Simulation summary

Task: estimate the rev-vdW-DF2 result for an ordered monolayer of the phosphonic acid C18H39O3P (R-PO(OH)2 → RPO3H* + H*, R = octadecyl, H* on a surface anion) on pristine (010) surface of β-Ga₂O₃ (surface density 2.91 molecules per nm², 2 in each cell) (remark: not checked against measurements; the uncoated surface has a lower, rebuilt form; protons moved, so the layer isn't quite the equation's product; includes a rearrangement of the surface).
Answer: reaction energy per molecule relative to the uncoated surface and gas-phase molecules (negative = favorable) -5.13 eV and ΔE_rxn per unit area (vs uncoated surface + gas, negative if exothermic) -14.9 eV/nm²

Q: What does DFT (PBEsol) give for randomly distributed Ag_Ta substitutional defects in Ta (space group Im3̄m) (defect-to-lattice-site ratio 6.0:100)?
A: The minimum interatomic distance r_min for Ag-Ag pairs is 2.80 angstrom, the minimum Ag–Ta nearest-neighbor distance is 2.82 angstrom and the minimum interatomic distance r_min for Ta-Ta pairs is 2.72 angstrom.